| compound | symmetry | functional | cohesion energy [eV atom⁻¹] | measured |
|---|---|---|---|---|
| Cu3N | Pm-3m | DFT (r2SCAN) | 3.88 | - |
| orthorhombic BaI2 | Pnma | DFT (r2SCAN) | 3.60 | cohesive energy = 3.55 eV per atom (heats of formation) |
| Nowotny–Juza lithium zinc nitride | - | DFT (r2SCAN) | 2.99 | - |
| mercuric chloride (HgCl2) | Pnma | DFT (r2SCAN) | 1.79 | cohesive energy = 1.84 eV per atom (heats of formation) |